Calculated properties

Q: What does r²SCAN+rVV10 give for a Hf atom (in Br2HHfO; bonded to O and 2 Br, and to 3 O of the surface) of the adsorbed product of the step O-HfBr3* + H2O → O-HfBr2(OH)* + HBr (earlier: HfBr4 binds at O-H and loses Br as HBr) on hydroxylated monoclinic HfO2(-111), with 2.3 terminal OH and 2.3 bridging OH per nm² (coverage 0.76 per nm²) (remark: the product may have lower forms)?
A: The bond length Hf-O is 1.91 Å, the shortest bond length Hf-Br is 2.74 Å, the longest bond length Hf-Br is 2.90 Å, the shortest bond length Hf-O (to the surface) is 2.00 Å, the longest bond length Hf-O (to the surface) is 2.16 Å and the height above the adsorbate-free surface's top heavy atom is 0.6 Å.

Task: estimate the r²SCAN+rVV10 result for a Hf atom (in AlCl3HHfO2; bonded to O and 3 Cl, and to O of the surface) of the adsorbed product of the step Al-O-H* + HfCl4 → Al-O-HfCl3* + HCl (earlier: AlMe3 monomer binds at O-H and loses Me as CH4, then H2O replaces the grafted group's Me with OH, releasing CH4 (twice)) on hydroxylated α-cristobalite SiO2(101) (single silanols, 4.9 OH/nm²) (adsorbed at a surface density of 0.61 × 10¹⁴ per cm²) (remark: the product may have lower forms).
Answer: bond length Hf-O 1.86 Å, shortest bond length Hf-Cl 2.33 Å, longest bond length Hf-Cl 2.52 Å, bond length Hf-O (to the surface) 2.29 Å and height above the adsorbate-free surface's top heavy atom 1.8 Å

Q: What does r²SCAN+rVV10 give for a Hf atom (in Cl2HHfO; bonded to O and 2 Cl, and to 3 O of the surface) of the adsorbed product of the step O-HfCl3* + H2O → O-HfCl2(OH)* + HCl (earlier: HfCl4 binds at O-H and loses Cl as HCl) on hydroxylated α-Al2O3(0001) termination with 15.3 μ-OH/nm² (adsorbed at a surface density of 0.73 × 10¹⁴ per cm²) (remark: the product may have lower forms)?
A: The bond length Hf-O is 1.97 Å, the shortest bond length Hf-Cl is 2.43 Å, the longest bond length Hf-Cl is 2.46 Å, the shortest bond length Hf-O (to the surface) is 1.98 Å, the longest bond length Hf-O (to the surface) is 2.30 Å and the height above the adsorbate-free surface's top heavy atom is 1.6 Å.

Q: What does r²SCAN+rVV10 give for a Hf atom (in C13H17HfO; bonded to O and 10 C, and to Si of the surface) of the adsorbed product of the step Si-H* + Hf(MeCp)2Me(OMe) → Si-Hf(MeCp)2(OMe)* + CH4 on Si(100)-(2×1), with one H on each dimer atom (coverage 0.85 per nm²) (remark: the product may have lower forms)?
A: The bond length Hf-O is 1.92 Å, the shortest bond length Hf-C is 2.46 Å, the longest bond length Hf-C is 2.54 Å, the bond length Hf-Si (to the surface) is 2.79 Å and the height above the adsorbate-free surface's top heavy atom is 3.0 Å.

Q: What does r²SCAN+rVV10 give for a Hf atom (bonded to 4 O) of gaseous tetramethoxohafnium (Hf(OMe)4) (isolated molecule)?
A: The bond length Hf-O is 1.92 Å.